Computed values

formula  space group  case  experiment  theory  remark  result
Cs2OsO2Cl4  I4/mmm  (100) face, film thickness 10.8 Å  -  DFT-PBEsol  -  ionization energy 5.67 eV
ScHfRhZn  P4mm  aluminum-on-zinc substitution (Al_Zn), 1-in-8 replacement  -  PET-OMat-S (machine-learned potential)  -  substitution energy -0.21 eV
Rb2KAu3Bi2  R-3m  -  -  HISS  -  calculated widest gap near the Fermi level 1.496 eV; calculated gap between filled and empty levels 1.496 eV
HfGeO4  I41/amd  (100) surface, 10.0 Å film  -  optB86b-vdW  -  ionization energy 7.41 eV
ordered Hg0.5Zn0.5S0.5Se0.5  Pm  neutral antisite sulfur on the selenium sublattice (S_Se) (next to 3 Hg and 1 Zn), 32-atom supercell, referenced to the pure elements  -  DFT-HSE06  -  formation energy -0.06 eV
ZnIn2SSe3  P1  Sb substituting for Se (site 2 of 3), 1 in 15  -  DD-RSH-CAM  -  calculated widest gap near the Fermi level 1.308 eV; calculated gap between filled and empty levels 1.308 eV; net spin moment of the cell 1 μB; largest spin moment on one atom 0.351 μB
MgCdZn2Se4  Pmm2  Hg substituting for Mg, 1 in 4  -  DD-r²SCANH  -  calculated widest gap near the Fermi level 2.522 eV; calculated gap between filled and empty levels 2.522 eV
BaInP  P4/nmm  (110) face, film thickness 9.6 Å  -  HSEsol+SOC  -  calculated band gap 0.00 eV
Ge3Si  Pmm2  As substituting for Ge (next to 4 Ge), 1 in 24  -  DFT-HSE06  -  substitution energy 0.64 eV
Ti2InN  R3m  (11-20) face, film thickness 9.1 Å  -  DFT (LDA)  doubtful: it includes the strain energy of another functional's geometry  surface energy 2.14 J/m²
ordered K0.5Na0.5Li2AgI4  Cm  -  -  DFT-r2SCAN  -  transverse speed of sound in a polycrystal 0.828 km/s; elastic Debye temperature 83.62 K
Ba2PtSi  R3m  (11-20) face, film thickness 8.6 Å  -  DFT-r2SCAN  -  work function 2.26 eV
NbRu2NiAl2  Amm2  (010) face, film thickness 4.2 Å  -  DFT-HSE06  -  density of states within about 0.2 eV of the Fermi level 0.515 states/eV per atom
6R-TaS2  -  titanium-on-tantalum substitution (Ti_Ta) (site 1 of 2), 1-in-8 replacement  -  r²SCAN+D3(BJ)  -  substitution energy -1.10 eV
Ti3TaC2  P63/mmc  -  -  r²SCAN+SOC  -  density of states within about 0.4 eV of the Fermi level 0.582 states/eV per atom
Sn2As2Se5  P-3m1  bromine-on-selenium substitution (Br_Se) (next to 3 As), 1-in-20 replacement  -  rVV10  doubtful  substitution energy -0.27 eV
Bi2Fe4O9  Pbam  sulfur-on-oxygen substitution (S_O) (site 3 of 4), 1-in-18 replacement  undoped Bi2Fe4O9 (Pbam): band gap 2.1 eV (approximate value)  GW (G0W0@r²SCAN)  not the ground state  calculated widest gap near the Fermi level 2.377 eV; calculated gap between filled and empty levels 2.377 eV
Hg3Zn5S5Se3  P3m1  neutral Se vacancy (next to 4 Zn), 48-atom cell, from the pure elements  -  DFT-r2SCAN  -  formation energy 3.90 eV
CaOBr  C2/m  2D sheet, 3 ML  -  rVV10  -  calculated band gap 2.41 eV
Au3In5Sn  -  thin film exposing the (010) face, parent-cubic {110} orientation, with a thickness of about 14 Å  -  DFT (LDA)  -  work function 4.30 eV
Rh5Cu  C2/m  (110) face, film thickness 10.2 Å  -  vdW-DF-C09  -  density of states within about 0.2 eV of the Fermi level 1.734 states/eV per atom
LiAuH2  R-3m  -  -  HSE12  -  calculated smallest direct gap 1.497 eV
Y2BiSbO8  Cmmm  (010) face, film thickness 10.8 Å  -  mTASK  -  ionization energy 6.95 eV
V8W5  R-3m  neutral tungsten vacancy defect (Va_W) (6-fold site), supercell of 52 atoms  -  DFT-PBEsol  -  density of states within about 0.4 eV of the Fermi level 0.969 states/eV per atom
Y2VIr3  R-3m  tungsten-on-vanadium substitution (W_V), 1-in-4 replacement  -  DFT (LDA)  doubtful: it includes the strain energy of another functional's geometry  substitution energy 0.58 eV
YRu2GeC  Cmcm  -  -  MACE-MPA-0 (machine-learned potential)  -  bulk modulus 165 GPa
Co2ZnSi  Fm-3m  -  -  DFT-PBEsol  -  lattice constant a 5.556 Å
Sc5In3N8  Pmmm  neutral Sc vacancy (site 2 of 2), 32-atom cell  -  DFT-r2SCAN  -  mean outward shift of the defect site's first shell of neighbours 0.158 Å; largest shift of a host atom 0.172 Å
RbAgH2Br4  I222  (100) face, film thickness 9.2 Å  -  DFT (LDA)  -  electron affinity 3.69 eV
Na2SiTeO6  R3  tantalum-on-tellurium substitution (Ta_Te), 1-in-4 replacement  -  DFT-r2SCAN  -  net spin moment of the cell 1 μB; largest spin moment on one atom 0.130 μB
FeCoPd2As2  P-4m2  -  -  DFT-r2SCAN  doubtful  elastic constant C13 117.0 GPa; elastic constant C33 218.2 GPa; elastic constant C44 18.95 GPa; largest spin moment on one atom 2.275 μB; Poisson's ratio (Hill average) 0.398; longitudinal speed of sound in a polycrystal 4.395 km/s
Na2CrO4  I-42m  (100) face, film thickness 5.5 Å  -  DFT-HSE06  -  electron affinity 2.70 eV